Computed values

| compound | space group | functional | result |
|---|---|---|---|
| BaSrPt₂Te₂ | Imm2 | r2SCAN meta-GGA | mass per unit volume 8.622 g/cc; mean nearest-neighbour (NN) spacing 2.930 Å; cell parameter a 4.639 Å; length of lattice vector b 18.00 Å; c-axis lattice parameter 8.029 Å; average distance between Ba and its 12 nearest neighbours 3.508 Å |
| HgZn₂S₂Se | P3m1 | PET-MAD-S 1.6+D3(BJ) (machine-learned potential) | ΔEf -0.70 eV per atom |